Compound, Case, Functional, Remark, Activation barrier (from the adsorbed state) [eV], Transition-state energy (relative to the separated reactants) [eV], Reverse barrier (from the adsorbed products) [eV], "Overall barrier (largest rise from any state to a later one, desorption included) [eV]"
hydrogen-covered (110) surface of silicon, "reaction GeCl4(g) + H* → GeCl3* + HCl(g) (exchange with a surface group; the two bonds swap partners) at a surface Si atom, periodic cell with a 1.25 nm² cross section", RPBE//r2SCAN+rVV10, not checked against measurements, 2.72, 2.90, 2.37, 2.90
α-quartz SiO2(0001) with a geminal silanol density of 9.7 × 10^14 OH/cm², "etch step (*O)2Si(OH)2 + FNO(g) → (*O)2SiF(OH) + OH(NO)(g) (FNO replacing OH), lateral cell area of 1.44 nm²", rev-vdW-DF2//r2SCAN+rVV10, r2SCAN+rVV10 missed its lab check on barriers; a lower path may exist, 0.56, 0.33, 0.85, 0.56